Computed values

We ran DFT-PBE on TaSbO$_{5}$ in Amm2 and found that its energy relative to the Cmcm order is 33.15 meV/atom. We ran DFT-PBE on HfZr2N3 in I4/mmm (remark: doubtful: it includes the strain energy of another functional's geometry) and found that its energy relative to the Cmcm order is -3.358 meV/atom.